Relaxed structures from a DFT study of these cases:
- an N dangling bond (backed by two Si and one Ga) with added F near the interface of Si3N4 on the polar faces of GaN
- an N dangling bond (backed by two Si and one Ga) near the interface of Si3N4 on the polar faces of GaN

They can include metastable forms and reference structures, such as a clean host or a free molecule. Learned potentials proposed many of the starting structures, and made any amorphous part.

A periodic cell (FGa75H20N146Si50, charge +1, net moment 1 μB), relaxed in r2SCAN:
292
Lattice="11.4786 0 0 -0.4415 11.4701 0 -0.2932 -0.2245 23.9293" pbc="T T T"
H 7.271 10.257 0.019
N 10.161 1.23 0.44
N 0.03 6.628 0.555
N 9.18 4.403 0.689
N 1.69 0.427 0.824
N 6.995 1.958 0.782
N 3.841 2.713 0.837
N 0.76 3.564 0.841
N 6.131 4.976 0.767
N 2.174 8.85 0.818
N 10.542 9.628 0.772
N 4.302 11.091 0.777
N 3.061 5.772 0.857
N 8.304 7.349 0.933
N 5.27 8.075 0.888
N 7.421 10.394 1.007
Ga 8.736 2.494 1.25
Ga 9.236 10.962 1.31
Ga 6.535 0.264 1.437
Ga 3.374 0.897 1.447
Ga 0.408 1.671 1.352
Ga 5.697 3.162 1.404
Ga 10.948 4.87 1.424
Ga 4.754 6.26 1.411
Ga 1.79 7.026 1.36
Ga 10.134 7.838 1.352
Ga 0.847 10.175 1.368
Ga 2.586 4.084 1.463
Ga 7.843 5.555 1.466
Ga 3.922 9.334 1.483
Ga 6.999 8.607 1.564
N 0.365 1.724 3.327
N 8.803 2.491 3.26
N 10.974 4.819 3.34
N 1.702 7.079 3.341
N 10.112 7.835 3.309
N 0.824 10.106 3.341
N 9.228 10.92 3.286
N 6.545 0.182 3.392
N 3.486 0.931 3.392
N 5.668 3.246 3.361
N 2.582 3.989 3.402
N 7.882 5.536 3.381
N 4.828 6.305 3.377
N 3.921 9.35 3.402
N 7.01 8.599 3.465
Ga 1.696 0.428 3.966
Ga 10.096 1.218 3.971
Ga 7.022 1.979 3.953
Ga 3.916 2.715 4.01
Ga 0.813 3.493 3.982
Ga 9.216 4.251 3.975
Ga 6.11 5.014 4.016
Ga 3.038 5.798 3.965
Ga -0.041 6.591 4.004
Ga 8.358 7.321 4.013
Ga 2.133 8.851 4.008
Ga 10.543 9.635 3.965
Ga 7.466 10.413 4.002
Ga 4.357 11.141 4.047
Ga 5.237 8.07 4.055
N 1.713 0.42 5.934
N 10.096 1.193 5.931
N 7.024 1.962 5.926
N 0.828 3.483 5.939
N 9.225 4.249 5.926
N 3.046 5.792 5.923
N 10.546 9.629 5.926
N 3.93 2.712 5.956
N 6.13 5.01 5.959
N -0.049 6.566 5.951
N 8.355 7.321 5.954
N 5.242 8.075 5.99
N 2.148 8.857 5.957
N 7.469 10.39 5.958
N 4.361 11.135 5.994
Ga 2.615 4.005 6.545
Ga 6.576 0.185 6.593
Ga 3.462 0.941 6.605
Ga 0.391 1.681 6.563
Ga 8.78 2.463 6.572
Ga 5.693 3.219 6.585
Ga 10.993 4.769 6.555
Ga 7.899 5.531 6.556
Ga 4.802 6.279 6.593
Ga 1.736 7.066 6.568
Ga 10.114 7.86 6.58
Ga 7.018 8.601 6.574
Ga 3.909 9.348 6.608
Ga 0.827 10.123 6.612
Ga 9.23 10.885 6.603
N 0.401 1.642 8.517
N 8.784 2.459 8.534
N 5.699 3.207 8.541
N 2.641 3.999 8.488
N 11.016 4.762 8.513
N 7.905 5.536 8.502
N 4.816 6.262 8.544
N 1.751 7.064 8.509
N 10.12 7.883 8.529
N 7.019 8.594 8.523
N 6.569 0.166 8.562
N 3.464 0.94 8.566
N 3.911 9.327 8.553
N 0.839 10.107 8.594
N 9.233 10.873 8.572
Ga 0.896 3.428 9.051
Ga 9.224 4.261 9.092
Ga -0.024 6.598 9.076
Ga 8.359 7.325 9.121
Ga 5.256 8.054 9.139
Ga 10.114 1.19 9.178
Ga 7.017 1.948 9.187
Ga 3.924 2.725 9.198
Ga 6.152 4.99 9.153
Ga 3.036 5.773 9.179
Ga 2.157 8.822 9.23
Ga 7.461 10.363 9.181
Ga 4.336 11.113 9.164
Ga 1.728 0.403 9.264
Ga 10.566 9.642 9.279
N 0.921 3.371 10.956
N -0.034 6.609 10.995
N 8.381 7.337 11.047
N 10.098 1.199 11.14
N 9.261 4.295 11.054
N 6.189 4.957 11.114
N 3.031 5.778 11.127
N 5.274 8.016 11.082
N 4.298 11.063 11.104
N 7.03 1.933 11.169
N 3.928 2.732 11.16
N 2.164 8.784 11.197
N 7.453 10.355 11.158
N 1.746 0.383 11.273
Ga 11.101 4.749 11.31
N 10.577 9.684 11.34
Ga 6.499 0.119 11.703
Ga 8.814 2.525 11.699
Ga 7.929 5.58 11.706
Ga 4.822 6.218 11.698
Ga 10.139 7.822 11.734
Ga 7.028 8.545 11.705
Ga 3.952 9.249 11.742
Ga 3.523 0.944 11.836
Ga 0.403 1.704 11.782
Ga 5.692 3.194 11.767
Ga 1.68 6.989 11.85
Ga 9.156 10.951 11.841
Ga 2.578 4.029 11.862
Ga 0.957 10.068 12.01
F 0.755 4.926 12.788
H 0.305 1.845 13.343
H 3.871 1.137 13.441
N 6.096 -0.063 13.532
N 8.973 2.917 13.573
N 8.141 5.731 13.636
N 5.045 6.078 13.603
N 10.074 7.629 13.642
N 7.03 8.233 13.604
N 2.97 4.266 13.76
N 1.447 7.17 13.799
N 4.093 8.681 13.753
N 5.569 3.112 13.874
N 9.03 -0.036 13.951
N 1.591 9.863 13.98
H 6.535 3.341 14.126
H 4.335 9.625 14.098
H 0.036 3.118 14.213
Si 9.04 4.482 14.214
Si 8.444 7.376 14.177
Si 5.517 7.588 14.201
Si 4.561 4.628 14.347
N 10.866 5.013 14.362
Si -0.108 6.839 14.428
Si 5.546 1.286 14.519
Si 2.421 8.391 14.504
H 9.321 10.931 14.502
Si 6.946 11.147 14.609
Si 8.819 1.656 14.707
N 0.149 3.891 14.909
N 7.232 1.345 15.242
Si 2.111 4.03 15.189
Si 0.879 10.639 15.257
N 1.447 0.873 15.485
N 10.658 10.648 15.712
N 4.606 0.488 15.882
N 10.102 1.863 15.906
N 3.198 2.796 15.852
N 8.891 4.227 15.895
N 5.696 7.637 15.919
N 8.485 7.87 15.872
N 6.567 10.169 15.928
N 4.667 4.827 16.08
N -0.356 6.899 16.139
N 2.801 8.068 16.193
Si -0.13 0.811 16.313
Si 2.959 1.211 16.264
Si 10.375 3.492 16.3
N 1.899 5.293 16.386
Si 7.033 8.591 16.448
H 8.669 5.046 16.451
Si 4.377 7.944 16.914
N 1.308 10.094 16.908
Si 5.253 10.889 16.911
H 6.358 2.099 17.046
Si 4.446 3.346 16.97
Si 9.789 7.637 16.97
Si 3.419 5.418 17.197
Si 0.485 5.794 17.218
Si -0.346 10.221 17.337
N 4.252 9.597 17.537
N 11.039 4.232 17.63
Si 2.514 9.197 17.617
N 5.615 2.368 17.696
N 2.574 1.367 17.923
H 6.822 6.056 17.858
N -0.157 0.344 18.024
N 10.314 8.952 17.996
N 9.396 6.46 18.135
N 4.048 6.708 18.104
N 6.834 0.146 18.161
N 3.432 4.031 18.196
N 7.093 8.78 18.159
H 2.148 0.584 18.394
N 0.608 6.753 18.65
Si 7.922 6.014 18.836
Si 2.638 2.744 18.94
Si 7.355 10.386 18.88
H 8.634 2.18 18.958
Si 5.872 1.289 19.137
N 9.635 2.228 19.116
Si 10.041 3.905 19.116
N 2.093 8.871 19.346
Si 10.349 0.702 19.441
N 8.348 4.445 19.369
Si 10.561 6.539 19.429
N 8.959 10.7 19.522
Si 6.496 8.148 19.73
Si 10.095 9.329 19.695
Si 4.272 6.289 19.833
N 4.952 -0.055 19.939
N 1.272 3.043 19.971
Si 1.612 7.29 19.988
N 3.799 2.312 20.106
N 10.924 4.995 20.106
N 5.419 4.913 20.161
N 6.387 2.487 20.344
N 2.571 5.878 20.303
N 7.484 6.883 20.275
N 4.885 7.94 20.268
N 6.625 9.779 20.315
N 9.886 7.799 20.359
N 2.129 0.337 20.503
Si 7.094 4.053 20.452
Si 1.126 4.668 20.639
N -0.038 9.909 20.639
Si 1.707 10.083 20.599
Si 4.878 3.381 20.749
Si 3.762 0.754 20.797
Si 4.765 9.754 20.803
N 10.978 0.944 21.147
Si 1.116 1.609 21.064
H -0.388 10.725 21.157
Si 8.677 7.395 21.504
N 0.699 7.382 21.589
H 0.163 8.25 21.556
N 3.124 9.889 21.68
Si 7.241 10.126 21.919
N 8.345 0.314 22.148
N 7.353 4.304 22.181
N 0.769 4.841 22.34
N 8.184 8.778 22.331
N 4.507 3.644 22.407
N 9.534 6.04 22.378
N 5.515 10.165 22.397
H 7.553 0.846 22.532
N 4.07 0.949 22.468
Si 9.793 1.268 22.516
N 1.671 2.313 22.538
N 10.116 3.044 22.521
H 5.487 6.121 22.568
Si -0.171 6.246 22.674
Si 8.961 4.402 22.848
Si 3.423 2.413 23.05
Si 5.777 4.725 22.952
Si 4.04 10.837 22.962
Si 0.374 3.359 23.053
H 1.942 8.619 23.725
H 10.171 9.386 23.681
H 5.019 7.903 23.797
H 7.95 7.268 23.853

A periodic cell (FGa75H20N146Si50), relaxed in r2SCAN:
292
Lattice="11.4786 0 0 -0.4415 11.4701 0 -0.2932 -0.2245 23.9293" pbc="T T T"
H 7.232 10.297 0.024
N 10.155 1.244 0.445
N 0.03 6.636 0.547
N 9.179 4.421 0.686
N 1.68 0.436 0.839
N 6.986 1.972 0.803
N 3.835 2.719 0.842
N 0.759 3.572 0.839
N 6.125 4.987 0.773
N 2.16 8.859 0.833
N 10.531 9.64 0.786
N 4.298 11.093 0.779
N 3.051 5.779 0.873
N 8.296 7.359 0.929
N 5.257 8.081 0.898
N 7.409 10.408 1.011
Ga 8.732 2.507 1.249
Ga 10.128 7.843 1.348
Ga 9.224 10.978 1.314
Ga 6.523 0.278 1.449
Ga 0.398 1.684 1.358
Ga 5.685 3.176 1.413
Ga 10.946 4.88 1.421
Ga 4.745 6.264 1.421
Ga 1.777 7.031 1.37
Ga 0.834 10.186 1.385
Ga 3.367 0.904 1.452
Ga 2.578 4.087 1.47
Ga 7.838 5.565 1.467
Ga 3.909 9.342 1.492
Ga 6.992 8.618 1.56
N 0.346 1.735 3.337
N 8.786 2.5 3.27
N 10.957 4.826 3.343
N 10.095 7.841 3.313
N 9.209 10.933 3.297
N 6.521 0.191 3.403
N 3.463 0.941 3.405
N 5.643 3.255 3.374
N 2.559 3.995 3.412
N 7.863 5.544 3.386
N 4.804 6.311 3.39
N 1.681 7.084 3.356
N 3.898 9.359 3.413
N 0.804 10.118 3.361
N 6.99 8.607 3.465
Ga 1.671 0.444 3.989
Ga 10.081 1.231 3.991
Ga 7.002 1.99 3.961
Ga 3.89 2.725 4.031
Ga 0.791 3.501 4
Ga 9.199 4.261 3.985
Ga 6.089 5.022 4.025
Ga 3.012 5.799 3.985
Ga -0.064 6.595 4.019
Ga 8.339 7.329 4.018
Ga 2.109 8.856 4.023
Ga 10.519 9.642 3.975
Ga 7.445 10.422 4.007
Ga 5.217 8.076 4.059
Ga 4.332 11.151 4.058
N 6.992 1.972 5.934
N 9.197 4.258 5.938
N 3.005 5.787 5.949
N 10.514 9.634 5.938
N 1.673 0.441 5.964
N 10.078 1.208 5.957
N 3.886 2.725 5.983
N 0.792 3.492 5.957
N 6.096 5.016 5.967
N -0.082 6.566 5.967
N 8.326 7.329 5.96
N 5.21 8.078 5.994
N 2.113 8.859 5.973
N 7.439 10.398 5.961
N 4.327 11.144 6.004
Ga 6.545 0.192 6.602
Ga 3.429 0.948 6.63
Ga 0.364 1.712 6.629
Ga 8.747 2.472 6.589
Ga 5.657 3.225 6.597
Ga 2.559 4.005 6.601
Ga 10.962 4.77 6.592
Ga 7.865 5.536 6.563
Ga 4.764 6.281 6.605
Ga 1.698 7.066 6.595
Ga 10.086 7.863 6.598
Ga 6.985 8.609 6.579
Ga 3.878 9.352 6.612
Ga 0.793 10.135 6.625
Ga 9.2 10.897 6.613
N 8.739 2.465 8.544
N 10.968 4.762 8.546
N 7.854 5.541 8.501
N 1.702 7.057 8.538
N 10.087 7.883 8.548
N 6.972 8.602 8.523
N 6.532 0.168 8.564
N 3.427 0.941 8.59
N 0.371 1.696 8.605
N 5.646 3.21 8.55
N 2.553 3.989 8.557
N 4.759 6.259 8.553
N 3.872 9.327 8.551
N 0.799 10.124 8.601
N 9.196 10.889 8.574
Ga 9.175 4.27 9.119
Ga -0.074 6.579 9.124
Ga 8.311 7.33 9.116
Ga 5.209 8.05 9.147
Ga 10.07 1.204 9.214
Ga 6.971 1.952 9.199
Ga 3.874 2.731 9.226
Ga 0.814 3.481 9.243
Ga 6.101 4.991 9.161
Ga 2.987 5.759 9.216
Ga 2.116 8.828 9.224
Ga 7.428 10.369 9.192
Ga 4.304 11.109 9.169
Ga 1.688 0.415 9.303
Ga 10.524 9.657 9.283
N 9.156 4.304 11.046
N -0.084 6.606 11.044
N 8.318 7.345 11.031
N 6.108 4.954 11.111
N 5.214 7.998 11.084
N 4.27 11.043 11.105
N 10.048 1.217 11.16
N 6.965 1.927 11.168
N 3.862 2.737 11.183
N 0.786 3.491 11.234
N 2.967 5.731 11.169
N 2.124 8.782 11.179
N 7.421 10.352 11.16
N 1.707 0.39 11.303
N 10.526 9.709 11.313
Ga 10.924 4.833 11.585
Ga 6.468 0.108 11.717
Ga 8.745 2.53 11.715
Ga 7.834 5.593 11.697
Ga 4.754 6.2 11.723
Ga 10.066 7.864 11.711
Ga 6.965 8.548 11.707
Ga 3.506 0.929 11.818
Ga 5.638 3.191 11.795
Ga 1.653 6.997 11.814
Ga 3.907 9.237 11.76
Ga 0.329 1.687 11.911
Ga 9.109 10.974 11.886
Ga 2.534 3.993 11.998
Ga 0.893 10.04 12.01
H 3.977 1.108 13.396
N 6.114 -0.104 13.54
H 0.251 1.554 13.455
N 10.708 5.222 13.548
N 8.913 2.934 13.57
N 8.034 5.744 13.615
N 4.883 6.022 13.628
N 9.979 7.741 13.609
N 6.932 8.203 13.588
N 1.41 6.996 13.742
N 4.014 8.623 13.75
N 9.039 -0.009 13.95
N 5.536 3.108 13.858
N 2.813 4.044 13.91
N 1.402 9.631 13.935
F 0.146 4.164 14.03
H 6.49 3.398 14.101
Si 9.076 4.541 14.086
Si 8.369 7.38 14.146
H 4.234 9.552 14.145
Si 5.444 7.526 14.205
H 2.289 1.163 14.26
Si -0.207 6.831 14.289
Si 4.429 4.546 14.396
Si 5.589 1.266 14.532
Si 2.338 8.255 14.475
H 9.376 11.036 14.496
Si 6.973 11.143 14.62
Si 8.778 1.716 14.752
N 2.213 0.632 15.109
N 7.204 1.351 15.232
Si 1.01 10.641 15.189
Si 2.068 3.587 15.445
N -0.62 11.03 15.634
N 9.25 4.424 15.739
N 8.479 7.851 15.839
N 0.606 2.694 15.869
N 3.497 2.669 15.937
N 5.679 7.625 15.913
N 6.66 10.146 15.944
N 4.837 0.402 15.965
N -0.374 6.808 16.02
N 9.781 1.865 16.122
N 4.675 4.843 16.101
N 2.759 8.034 16.18
Si 3.284 1.07 16.334
Si -0.148 1.17 16.334
Si 10.511 3.424 16.305
H 9.153 5.26 16.298
N 1.856 5.108 16.412
Si 7.043 8.555 16.444
Si 9.837 7.66 16.887
Si 4.35 7.898 16.904
N 1.358 10.178 16.869
H 6.441 2.045 17.046
Si 4.601 3.373 17.041
Si 5.37 10.822 16.953
Si 3.373 5.357 17.183
Si 0.452 5.731 17.177
Si -0.309 10.42 17.25
N 4.271 9.552 17.519
Si 2.517 9.204 17.581
N 5.773 2.386 17.746
N 10.933 4.306 17.684
N 10.363 9.062 17.833
N 2.646 1.282 17.911
H 6.804 6.091 17.858
N -0.123 0.474 18.025
N 9.392 6.545 18.097
N 3.999 6.671 18.088
N 6.904 0.117 18.193
N 3.498 3.995 18.223
N 7.108 8.767 18.158
H 2.184 0.525 18.383
H 8.769 2.179 18.634
N 0.602 6.773 18.582
Si 7.936 6.054 18.799
Si 2.673 2.699 18.92
Si 7.419 10.361 18.89
Si 10.022 3.934 19.129
Si 5.97 1.288 19.161
N 9.601 2.253 19.216
N 2.107 8.876 19.311
Si 10.366 0.747 19.449
N 8.34 4.489 19.352
Si 10.571 6.551 19.378
N 9.017 10.706 19.491
Si 10.159 9.35 19.579
Si 6.508 8.14 19.724
Si 4.261 6.282 19.808
N 1.294 3.036 19.947
Si 1.605 7.291 19.931
N 5.006 -0.045 19.952
N 3.806 2.31 20.129
N 10.925 5.028 20.119
N 5.419 4.921 20.17
N 4.894 7.935 20.245
N 2.555 5.878 20.278
N 7.511 6.894 20.27
N 9.912 7.84 20.288
N 6.666 9.763 20.322
N 6.405 2.503 20.385
Si 7.1 4.084 20.445
N 2.163 0.34 20.512
Si 1.132 4.67 20.613
N -0.001 9.924 20.565
Si 1.736 10.086 20.57
Si 3.799 0.753 20.801
Si 4.889 3.381 20.755
Si 4.797 9.754 20.796
Si 1.142 1.615 21.055
H -0.374 10.717 21.102
N 11.002 0.957 21.157
Si 8.719 7.426 21.465
H 0.161 8.258 21.52
N 0.706 7.397 21.561
N 3.154 9.891 21.662
Si 7.276 10.119 21.923
N 8.366 0.315 22.136
N 7.36 4.337 22.183
N 0.788 4.846 22.329
N 8.233 8.786 22.338
H 7.557 0.865 22.448
N 4.515 3.65 22.417
N 9.553 6.066 22.362
N 5.541 10.157 22.402
N 4.091 0.95 22.48
Si 9.805 1.284 22.505
N 1.683 2.32 22.537
N 10.122 3.062 22.523
H 5.477 6.135 22.579
Si -0.155 6.255 22.646
Si 8.968 4.43 22.839
Si 3.432 2.416 23.049
Si 0.386 3.37 23.045
Si 5.78 4.738 22.952
Si 4.06 10.834 22.958
H 1.922 8.629 23.74
H 10.156 9.397 23.694
H 7.951 7.279 23.846
H 5.001 7.906 23.807

A periodic cell (FGa75H20N146Si50, charge -1, net moment 1 μB), relaxed in r2SCAN:
292
Lattice="11.4786 0 0 -0.4415 11.4701 0 -0.2932 -0.2245 23.9293" pbc="T T T"
H 7.245 10.296 0.022
N 10.15 1.243 0.45
N 0.025 6.634 0.543
N 9.172 4.418 0.684
N 1.676 0.436 0.841
N 6.983 1.971 0.802
N 3.83 2.718 0.835
N 0.754 3.571 0.835
N 6.119 4.985 0.763
N 2.157 8.859 0.83
N 10.528 9.64 0.785
N 4.292 11.094 0.775
N 3.048 5.779 0.871
N 8.293 7.36 0.927
N 5.255 8.082 0.894
N 7.409 10.408 1.012
Ga 8.729 2.507 1.249
Ga 10.126 7.841 1.345
Ga 9.223 10.978 1.318
Ga 6.518 0.276 1.443
Ga 3.364 0.905 1.449
Ga 0.395 1.685 1.357
Ga 5.68 3.175 1.406
Ga 10.941 4.88 1.416
Ga 4.743 6.264 1.415
Ga 1.772 7.031 1.365
Ga 0.831 10.186 1.385
Ga 2.574 4.086 1.464
Ga 7.832 5.564 1.46
Ga 3.907 9.343 1.489
Ga 6.99 8.618 1.559
N 0.347 1.737 3.337
N 8.788 2.501 3.269
N 10.958 4.827 3.339
N 10.096 7.843 3.31
N 9.211 10.935 3.299
N 6.523 0.192 3.399
N 3.465 0.943 3.403
N 5.644 3.256 3.369
N 2.561 3.996 3.407
N 7.864 5.545 3.38
N 4.806 6.312 3.385
N 1.683 7.086 3.352
N 3.9 9.36 3.41
N 0.805 10.119 3.36
N 6.993 8.609 3.463
Ga 1.673 0.446 3.991
Ga 10.084 1.233 3.995
Ga 7.004 1.991 3.96
Ga 3.892 2.728 4.031
Ga 0.793 3.503 4.001
Ga 9.201 4.262 3.984
Ga 6.092 5.024 4.023
Ga 3.015 5.801 3.983
Ga -0.062 6.596 4.018
Ga 8.342 7.33 4.018
Ga 2.111 8.857 4.023
Ga 10.522 9.642 3.979
Ga 7.447 10.423 4.009
Ga 5.219 8.078 4.058
Ga 4.335 11.153 4.058
N 7.001 1.974 5.93
N 9.205 4.26 5.934
N 3.012 5.791 5.946
N 10.521 9.636 5.939
N 1.679 0.444 5.964
N 10.087 1.212 5.958
N 3.894 2.728 5.98
N 0.799 3.495 5.955
N 6.105 5.019 5.962
N -0.076 6.568 5.963
N 8.333 7.331 5.957
N 5.217 8.082 5.99
N 2.119 8.863 5.971
N 7.447 10.401 5.96
N 4.334 11.147 6.001
Ga 6.553 0.196 6.605
Ga 3.436 0.951 6.632
Ga 0.372 1.717 6.639
Ga 8.756 2.477 6.596
Ga 5.666 3.229 6.598
Ga 2.567 4.009 6.606
Ga 10.97 4.772 6.597
Ga 7.875 5.538 6.569
Ga 4.773 6.285 6.605
Ga 1.704 7.07 6.598
Ga 10.093 7.865 6.605
Ga 6.994 8.611 6.583
Ga 3.885 9.355 6.616
Ga 0.801 10.139 6.633
Ga 9.209 10.901 6.618
N 8.754 2.471 8.545
N 5.663 3.215 8.544
N 10.982 4.765 8.543
N 7.871 5.543 8.502
N 4.776 6.265 8.547
N 1.71 7.063 8.535
N 10.098 7.886 8.55
N 6.985 8.605 8.523
N 6.543 0.173 8.563
N 3.437 0.944 8.586
N 0.385 1.704 8.612
N 2.567 3.994 8.557
N 3.882 9.331 8.55
N 0.81 10.131 8.604
N 9.209 10.896 8.574
Ga 9.195 4.275 9.141
Ga -0.064 6.577 9.139
Ga 8.324 7.331 9.128
Ga 10.084 1.209 9.227
Ga 6.988 1.958 9.206
Ga 3.891 2.734 9.225
Ga 6.118 4.996 9.167
Ga 3.002 5.769 9.214
Ga 5.222 8.056 9.152
Ga 2.125 8.831 9.232
Ga 7.442 10.374 9.196
Ga 4.314 11.114 9.176
Ga 1.701 0.421 9.318
Ga 0.826 3.493 9.264
Ga 10.534 9.66 9.293
N -0.072 6.606 11.047
N 8.331 7.347 11.04
N 9.181 4.305 11.057
N 6.13 4.96 11.108
N 5.229 8.01 11.084
N 4.281 11.05 11.106
N 10.068 1.222 11.168
N 6.988 1.929 11.167
N 3.894 2.737 11.167
N 0.817 3.502 11.244
N 2.992 5.753 11.153
N 2.134 8.79 11.181
N 7.438 10.358 11.156
N 1.727 0.397 11.318
N 10.537 9.716 11.309
Ga 6.484 0.112 11.718
Ga 8.766 2.537 11.736
Ga 10.953 4.832 11.675
Ga 7.856 5.592 11.722
Ga 4.776 6.207 11.729
Ga 10.08 7.868 11.729
Ga 6.98 8.556 11.712
Ga 3.528 0.945 11.831
Ga 5.663 3.197 11.804
Ga 1.661 6.997 11.818
Ga 3.917 9.243 11.768
Ga 0.35 1.703 11.924
Ga 9.123 10.98 11.904
Ga 2.581 4.015 11.999
Ga 0.9 10.041 12.023
H 4.034 1.151 13.414
N 6.12 -0.12 13.53
H 0.25 1.561 13.465
N 10.577 5.338 13.498
N 8.922 2.937 13.589
N 8.015 5.75 13.646
N 4.942 6.04 13.624
N 9.971 7.818 13.628
N 6.937 8.236 13.593
N 1.398 6.986 13.735
N 4.002 8.629 13.75
N 5.616 3.115 13.848
N 2.975 4.045 13.848
N 1.36 9.609 13.94
N 9.041 -0.011 13.955
H 6.584 3.355 14.083
Si 9.117 4.558 14.097
F 0.66 4.076 14.24
Si 8.368 7.4 14.151
Si 5.452 7.549 14.203
H 4.207 9.556 14.154
H 2.062 1.231 14.281
Si -0.236 6.801 14.269
Si 4.517 4.548 14.39
Si 5.571 1.262 14.509
Si 2.313 8.244 14.472
H 9.373 11.036 14.509
Si 6.97 11.141 14.619
Si 8.765 1.722 14.775
N 2.234 0.594 15.037
N 7.188 1.339 15.228
Si 0.986 10.638 15.188
Si 1.939 3.662 15.275
N 10.842 11.026 15.663
N 9.262 4.402 15.751
N 8.466 7.86 15.847
N 4.813 0.404 15.947
N 3.434 2.697 15.88
N 5.672 7.633 15.912
N 6.647 10.149 15.947
N 0.6 2.612 16.007
N -0.393 6.813 16.013
N 4.699 4.838 16.102
N 9.729 1.842 16.174
N 2.751 8.04 16.173
Si 3.252 1.102 16.277
Si 10.521 3.39 16.324
H 9.19 5.239 16.312
Si -0.199 1.148 16.406
N 1.848 5.135 16.379
Si 7.032 8.561 16.448
Si 9.825 7.655 16.884
Si 4.337 7.893 16.897
N 1.349 10.171 16.865
Si 5.345 10.829 16.938
H 6.405 2.04 17.035
Si 4.55 3.351 16.995
Si 3.358 5.34 17.151
Si 0.447 5.735 17.155
Si -0.311 10.398 17.265
N 4.262 9.548 17.519
Si 2.511 9.203 17.573
N 5.727 2.375 17.729
N 10.922 4.321 17.689
N 10.352 9.048 17.847
N 2.651 1.267 17.884
H 6.784 6.086 17.86
N -0.139 0.43 18.072
N 9.372 6.546 18.098
N 3.979 6.659 18.072
N 6.884 0.114 18.191
N 3.471 3.985 18.202
N 7.094 8.764 18.162
H 2.208 0.496 18.351
H 8.786 2.167 18.609
N 0.587 6.77 18.579
Si 7.92 6.047 18.795
Si 2.645 2.687 18.886
Si 7.395 10.357 18.891
Si 5.942 1.286 19.141
Si 10.018 3.931 19.123
N 9.596 2.245 19.223
N 8.328 4.481 19.349
N 2.094 8.874 19.309
Si 10.557 6.545 19.369
Si 10.343 0.729 19.469
N 8.987 10.691 19.516
Si 10.141 9.341 19.586
Si 6.49 8.132 19.72
Si 4.242 6.272 19.785
N 4.985 -0.051 19.949
N 1.273 3.025 19.938
Si 1.592 7.286 19.92
N 3.774 2.31 20.118
N 10.909 5.026 20.126
N 5.404 4.917 20.162
N 4.874 7.926 20.236
N 2.54 5.87 20.271
N 7.494 6.888 20.271
N 9.899 7.828 20.293
N 6.639 9.757 20.323
N 6.38 2.497 20.371
Si 7.084 4.072 20.432
N 2.146 0.332 20.509
Si 1.118 4.663 20.6
N -0.017 9.91 20.58
Si 1.719 10.078 20.568
Si 4.865 3.379 20.735
Si 3.779 0.755 20.789
Si 4.778 9.748 20.789
Si 1.128 1.611 21.046
H -0.387 10.704 21.117
N 10.987 0.946 21.17
Si 8.703 7.419 21.461
H 0.153 8.253 21.52
N 0.697 7.391 21.561
N 3.136 9.881 21.665
Si 7.258 10.111 21.918
N 8.352 0.307 22.148
N 7.349 4.324 22.176
N 0.779 4.84 22.324
N 8.214 8.777 22.339
N 4.503 3.646 22.405
N 9.539 6.06 22.365
N 5.525 10.151 22.403
N 4.076 0.945 22.471
H 7.545 0.856 22.464
Si 9.795 1.278 22.507
N 1.671 2.314 22.532
N 10.111 3.056 22.526
H 5.47 6.13 22.571
Si -0.165 6.25 22.635
Si 8.957 4.424 22.832
Si 5.77 4.731 22.938
Si 4.044 10.831 22.95
Si 3.421 2.413 23.038
Si 0.377 3.366 23.039
H 1.918 8.63 23.737
H 10.154 9.398 23.693
H 7.95 7.284 23.844
H 5.001 7.91 23.804
